DFT results

SrCaMg₆ in Amm2, no. 38; DFT (r2SCAN); volume per atom 28.5 Å^3/atom
LaCo₃Ni₂ in P6/mmm, no. 191; DFT (r2SCAN); interband imaginary permittivity ε″ at 0.5 eV 60; interband imaginary permittivity ε″ at 0.75 eV 44; interband imaginary permittivity ε″ at 1 eV 39; interband imaginary permittivity ε″ at 1.25 eV 31; interband imaginary permittivity ε″ at 1.5 eV 30; interband imaginary permittivity ε″ at 2 eV 22
Ca3Au4Zn7 in C2/m; DFT (r2SCAN); 44 component of the elastic stiffness tensor in Voigt notation 36.2 GPa; 55 component of the elastic stiffness tensor in Voigt notation 20.9 GPa; 66 component of the elastic stiffness tensor in Voigt notation 23.4 GPa; 15 component of the elastic stiffness tensor in Voigt notation -5.8 GPa; 25 component of the elastic stiffness tensor in Voigt notation -4.9 GPa; 35 component of the elastic stiffness tensor in Voigt notation 4.5 GPa
Cs₂CrSe₂S in C2/c, no. 15; r²SCAN+rVV10; onset of opposite-spin states below the top of the valence band 0.27 eV; CBM offset between the two spin channels 1.18 eV
K₃InPu₂S₆ in C2/m, no. 12; r²SCAN+rVV10 shifted to the HSE06 gap; refractive index at 589 nm normal to the ab plane 2.17; refractive index at 589 nm in a direction 31° from the b axis 2.57; refractive index at 589 nm in a direction 31° from the a axis 2.64
CaCuIn4 in Cmcm; DFT (r2SCAN); shear modulus 26.3 GPa; E 68.0 GPa; Poisson's ratio σ 0.29; ρ 6.74 g/cm3; bulk modulus 55.1 GPa; elastic anisotropy index Aᵁ 0.34
YFeCrO₅ in P2₁/c, no. 14; r²SCAN+U; total magnetic moment per atom 0.38 Bohr magnetons per atom
Ca₃Zn₂ in P4₂/mnm, no. 136; DFT (r2SCAN); N(EF) 0.52 per eV per atom
La₂NCl₃ in Ibam, no. 72; DFT (r2SCAN); effective mass of electrons 1.70 m_e
MgB₂C₂ in Pnnm, no. 58; DFT (r2SCAN); unsigned quadrupole coupling constant (QCC) of B 3.13 MHz; frequency of the uppermost B NQR line 1.57 MHz; carbon electric field gradient (Vzz) 2.37 ×10²¹ V/m²; η of the EFG at C 0.05
C₂₀H₂₆Cl₄F₂N₈P₄ in P1̄, no. 2; hybrid DFT (HSE06); calculated band gap 4.80 eV
Sr₃Sn₂As₄ in C2/c, no. 15; r²SCAN+rVV10; NN Sn–As separation 2.54 Å; NN Sr–As separation 3.07 Å
BaHf(PO4)2 in C2/m; r²SCAN shifted to the HSE06 gap; static refractive index n(0) 1.66; high-frequency dielectric constant ε∞ 2.76; refractive index at 589 nm 1.68; double refraction at long wavelengths 0.036; birefringence (λ = 589 nm) 0.037; Abbe no. 63
C₂H₂KN₅O₂ in P2₁/c, no. 14; r²SCAN+rVV10; bulk-to-shear modulus ratio 2.82; longitudinal sound velocity 3.85 km s⁻¹; S-wave velocity VS 1.89 km s⁻¹; mean sound velocity vm 2.12 km s⁻¹; Debye temperature θD 277 K; κL,min 0.81 W/(m·K)
La₂GeSi₂ in Cmcm, no. 63; DFT (r2SCAN); total magnetic moment per atom 0.08 Bohr magnetons per atom
NbV₅Mo₂ in I4/mmm, no. 139; DFT (r2SCAN); volume per atom 14.5 Å^3/atom